Calculated properties

SOGGA11 predicts that Ag5Cu3 (P4/mmm) has an atomic volume of 16.3 Å³ per atom.
MACE-MPA-0+D3(BJ) (machine-learned potential) gives LuNbO₄ (I4₁/amd) an atomic volume of 14.1 Å³ per atom.
WC predicts that Y₂PtZn (P4/mmm) has an atomic volume of 21.0 Å³ per atom.
PBEsol gives Ni₂BC (Pm) an atomic volume of 7.9 Å³ per atom.